{"compound": "LaHfZn2", "space_group": "#123", "method": "r²SCAN", "resistivity times mean free path along worst axis [×10⁻¹⁶ Ω m²]": 32.7}
{"compound": "CsCl-type PrHg", "method": "r²SCAN", "permittivity at 633 nm (ε1)": -3.5, "permittivity at 633 nm (ε2)": 18}